First-principles data

reaction Ir(C2H4)2(acac)* → Ir(C2H4)(acac)* + C2H4* on Ir(111) precovered with 5.0 C2H5 per nm², 1.61 nm² cell, acac: acetylacetonate by rev-vdW-DF2 (remark: DFT didn't follow the whole path) -> dTS(Ir-C), breaking bond 2.82 Å, abs(ν_imag) at the TS, rigid slab 42 cm⁻¹, q_ads(TS), net Bader charge -0.14 e, ZPE(TS) − ZPE(reactant state) -0.13 eV